| Compound | Symmetry | Case | Method | Theoretical min. direct gap [eV] |
|---|---|---|---|---|
| ordered Sr0.5Ca0.5S | R-3m | ε_biax = +3% in the (10-10) plane, all other strains zero | HSE | 4.167 |